Simulation summary

[PBEsol] OH-terminated amorphous SiO₂ (4.1 OH nm⁻²), band of the Si-O stretch of OH bonded to Hf and Si (one mode per cell) at the reacting site before the step O-H* + (O)2HfCl2* → (O)3HfCl* + HCl (earlier: HfCl4 binds at O-H and loses Cl as HCl, then the grafted group loses Cl as HCl to another O-H), supercell cross-section 1.5 nm² (remark: not checked against measurements; one small patch, and a learned potential made the glass): IR intensity per cell with the field normal to the surface = 36 km/mol